Computed values

Within r2SCAN, an O atom (bonded to 3 In and 1 Ga; to 2 In and 1 Ga without the defect; 2.51 Å from the defect) at an O vacancy holding one H (charge -1; as H on metal; the missing O was bonded to 2 In and 1 Ga; nearest metals Ga at 1.9 Å, In at 2.0 Å, In at 2.2 Å, Zn at 3.3 Å and Zn at 3.4 Å) in amorphous InGaZnO4 of low density (4.75 g/cm³) (remark: such values missed their lab check; a learned potential made the glass; the structure isn't a minimum in HSE06; metals trap two of the electrons, and in HSE06 such forms are almost never as stable as charge +1) is found to have a quadrupole coupling C_Q of ¹⁷O of 3.16 MHz and a field-gradient asymmetry η of 0.72.
Within r2SCAN, an O atom (bonded to 2 In and 2 Ga at 1.86 to 2.20 Å) in amorphous In-Ga-Zn oxide (In:Ga:Zn = 5:1:3) (defect-free, quenched sample 3) (remark: such values missed their lab check; a learned potential made the glass; the sign means little, as η is near 1) is found to have a quadrupole coupling C_Q of ¹⁷O of 2.42 MHz and a field-gradient asymmetry η of 0.97.
An O atom (bonded to 1 In and 2 Zn; 3.18 Å from the defect) at an O vacancy (charge 0; the missing O was bonded to 2 In and 2 Zn; nearest metals Zn at 1.8 Å, In at 1.9 Å, Zn at 2.2 Å, In at 2.5 Å and In at 2.9 Å) in In-Ga-Zn oxide (amorphous, 2:1:2 metal atomic ratio) was studied in LAK on r2SCAN geometries (remark: such values missed their lab check; a learned potential made the glass; it may ionize in a larger cell), where its quadrupole coupling C_Q of ¹⁷O equals 2.24 MHz.
Within r2SCAN, an O atom (bonded to 2 Ga and 1 Zn; 2.98 Å from the defect) at an O vacancy (charge 0; the missing O was bonded to 3 Ga; nearest metals Ga at 1.4 Å, Ga at 1.7 Å, Ga at 1.9 Å, Zn at 3.5 Å and Zn at 3.5 Å) in In-Ga-Zn oxide (amorphous, 1:3:2 metal atomic ratio) (remark: such values missed their lab check; a learned potential made the glass) is found to have a quadrupole coupling C_Q of ¹⁷O of 5.47 MHz and a field-gradient asymmetry η of 0.77.